LAK + Landauer transport run on Si solutes at the symmetric Σ3 (111)[1-10] tilt boundary in bcc Mo, sitting substitutionally on Mo positions, solute excess counted as 2.91 solute atoms per nm² (remark: the same calculation in r2SCAN missed its lab check on pure metals' clean boundaries) finished: added area-specific resistance vs. the undoped boundary = 0.244 fΩ m², specific resistance = 1.05 fΩ m², electron reflection coefficient R (mean) = 54.9 %, Landauer conductance per unit area = 0.5242 ×10¹⁵ S/m²
LAK + Landauer transport run on Ta-decorated Σ11 (113)[1-10] STGB of FCC Cu, sitting substitutionally on Cu positions, solute excess counted as 1.18 solute atoms per nm² (remark: the same calculation in r2SCAN missed its lab check on pure metals' clean boundaries; may not be converged) finished: added area-specific resistance vs. the undoped boundary = 0.286 fΩ m², specific resistance = 0.353 fΩ m², electron reflection coefficient R (mean) = 28.5 %, Landauer conductance per unit area = 0.8089 ×10¹⁵ S/m²